## Ga-Zn-O in the amorphous phase (Ga:Zn at. ratio 2:1), O atom (bonded to 1 Ga and 2 Zn at 1.85 to 1.99 Å), defect-free, quenched sample 8
HSE06 on r2SCAN geometries results
remark: such values missed their lab check; a learned potential made the glass
¹⁷O quadrupolar coupling constant C_Q: -3.49 MHz

## amorphous In-Ga-Zn-O (In:Ga:Zn = 2:1:3), O atom (bonded to 3 In and 1 Zn; 3.15 Å from the defect) at an O vacancy holding two H (charge +2; as one H on metal and a hydroxyl; the missing O was bonded to 3 In and 1 Zn; nearest metals In at 2.0 Å, Zn at 2.3 Å, In at 2.4 Å, In at 2.8 Å and Zn at 2.8 Å)
LAK on r2SCAN geometries results
remark: such values missed their lab check; a learned potential made the glass
¹⁷O quadrupolar coupling constant C_Q: 2.28 MHz

## low-density amorphous InGaZnO₄ (5.24 g/cm³), O atom (bonded to 2 Ga and 1 Zn; 3.34 Å from the defect) at an O vacancy holding one H (charge -1; as H on metal; the missing O was bonded to 2 In and 1 Zn; nearest metals In at 1.5 Å, In at 1.8 Å, Zn at 2.1 Å, Ga at 3.3 Å and Zn at 3.5 Å)
LAK on r2SCAN geometries results
remark: such values missed their lab check; a learned potential made the glass; it may ionize in a larger cell; metals trap two of the electrons, and in HSE06 such forms are almost never as stable as charge +1
¹⁷O quadrupolar coupling constant C_Q: 4.55 MHz

## In-Ga-O in the amorphous phase (In:Ga at. ratio 3:1), O atom (bonded to 2 In and 1 Ga; 3.35 Å from the defect) at interstitial H (charge -1; as a hydroxyl; nearest metals Ga at 2.3 Å, In at 2.7 Å, In at 2.8 Å, In at 2.9 Å and In at 3.1 Å)
HSE06 on r2SCAN geometries results
remark: such values missed their lab check; a learned potential made the glass; metals trap two of the electrons, and in HSE06 such forms are almost never as stable as charge +1; includes a lasting rearrangement of the glass
¹⁷O quadrupolar coupling constant C_Q: 4.77 MHz

## In-Ga-O in the amorphous phase (In:Ga at. ratio 2:1), O atom (bonded to 3 In and 1 Ga; 2.78 Å from the defect) at an O vacancy with one H 4.4 Å away (charge +1; as H on metal; the missing O was bonded to 1 In and 2 Ga; the metals nearest to the vacant site are Ga at 2.1 Å, Ga at 2.5 Å, In at 2.7 Å, In at 3.1 Å and Ga at 3.2 Å)
LAK on r2SCAN geometries results
remark: such values missed their lab check; a learned potential made the glass
¹⁷O quadrupolar coupling constant C_Q: 2.47 MHz

## amorphous In-Ga-Zn-O (In:Ga:Zn = 1:4:1), O atom (bonded to 2 Ga and 1 Zn; 2.89 Å from the defect) at an O vacancy (charge 0; the missing O was bonded to 3 Ga; nearest metals Ga at 1.5 Å, Ga at 1.7 Å, Ga at 2.5 Å, Ga at 3.3 Å and Ga at 3.5 Å)
HSE06 on r2SCAN geometries results
remark: such values missed their lab check; a learned potential made the glass
¹⁷O quadrupolar coupling constant C_Q: 4.22 MHz

## Ga-Zn-O in the amorphous phase (Ga:Zn at. ratio 5:1), O atom (bonded to 3 Ga at 1.82 to 1.93 Å), defect-free, quenched sample 7
r²SCAN results
remark: such values missed their lab check; a learned potential made the glass
¹⁷O quadrupolar coupling constant C_Q: 6.38 MHz
quadrupole asymmetry parameter η: 0.14

## In-Zn-O in the amorphous phase (In:Zn at. ratio 1:2), O atom (bonded to 4 Zn at 1.90 to 2.10 Å), defect-free, quenched sample 5
r²SCAN results
remark: such values missed their lab check; a learned potential made the glass
¹⁷O quadrupolar coupling constant C_Q: 1.84 MHz
quadrupole asymmetry parameter η: 0.49

## amorphous Ga-Zn oxide (Ga:Zn = 1:5), O atom (bonded to 1 Ga and 3 Zn at 1.89 to 2.06 Å), defect-free, quenched sample 7
HSE06 on r2SCAN geometries results
remark: such values missed their lab check; a learned potential made the glass; the sign means little, as η is near 1
¹⁷O quadrupolar coupling constant C_Q: -2.50 MHz

## amorphous In-Ga-Zn-O (In:Ga:Zn = 2:1:2), O atom (bonded to 1 In and 3 Zn at 1.93 to 2.21 Å), defect-free, quenched sample 5
HSE06 on r2SCAN geometries results
remark: such values missed their lab check; a learned potential made the glass
¹⁷O quadrupolar coupling constant C_Q: 1.73 MHz

## amorphous In-Ga-Zn-O (In:Ga:Zn = 3:1:1), O atom (bonded to 3 In and 1 Zn; 2.99 Å from the defect) at an O vacancy holding one H (charge +1; as H on metal; the missing O was bonded to 2 In and 1 Ga; nearest metals Ga at 1.8 Å, In at 2.1 Å, In at 2.6 Å, In at 3.2 Å and In at 3.7 Å)
LAK on r2SCAN geometries results
remark: such values missed their lab check; a learned potential made the glass
¹⁷O quadrupolar coupling constant C_Q: 2.09 MHz

## amorphous In-Ga-Zn oxide (In:Ga:Zn = 5:1:3), O atom (bonded to 2 In and 2 Zn at 1.99 to 2.28 Å), defect-free, quenched sample 5
r²SCAN results
remark: such values missed their lab check; a learned potential made the glass
¹⁷O quadrupolar coupling constant C_Q: -1.55 MHz
quadrupole asymmetry parameter η: 0.76